Task: estimate the r2SCAN ΔSCF result for the Al_Ga–H_i complex in beta-Ga2O3 [C2/m] (charge +1, on the Ga site with 6 O at 1.94 to 2.08 Å, atom: Ga with 4 O at 1.81 to 1.94 Å, 2.3 Å from the defect) (remark: such values missed their lab check, which had only other elements).
Answer: core-level Ga 2p binding-energy shift (relative to the same site in the perfect crystal) 0.79 eV, core-level Ga 2p binding-energy shift (relative to the mean over Ga's sites in the perfect crystal) 0.83 eV, initial-state part of the Ga 2p shift (relative to the same site in the perfect crystal) 0.76 eV and final-state (screening) part of the Ga 2p shift (relative to the same site in the perfect crystal) 0.03 eV

Task: estimate the r2SCAN with semicore states result for a Ga atom (bonded to 5 O at 1.84 to 2.12 Å) in a-InGaZnO4 obtained at a quenching rate of 3 K ps⁻¹ (no defects, quench #1) (remark: such values missed their lab check; a learned potential made the glass).
Answer: quadrupole coupling C_Q of ⁷¹Ga -14.4 MHz

Q: What does HSE06 give for Be-Sn co-doped wurtzite GaN with 16.7% Be and 16.7% Sn on the cation sites (0 GPa, Ga32Be8Sn8N48 quasirandom supercell, single configuration, one polar domain) (remark: not checked against measurements)?
A: The elastic constant C11 is 338 GPa, the elastic constant C12 is 122 GPa, the elastic constant C13 is 95 GPa, the elastic constant C33 is 357 GPa and the elastic constant C44 is 94 GPa.

Task: estimate the HSE06-D3(BJ)//r2SCAN+rVV10 result for the reaction O-H* + GeH4 → O-GeH3* + H2 on a-SiO2 with an OH site density of 4.1 sites/nm² (surface cell area 1.45 nm²) (remark: not checked against measurements; one patch of a glass that a learned potential made; the slab has a lower form).
Answer: reaction energy (from the separated reactants to the adsorbed products) -0.25 eV, reaction energy (from the separated reactants to the separated products) -0.18 eV and desorption energy of the gaseous product 0.07 eV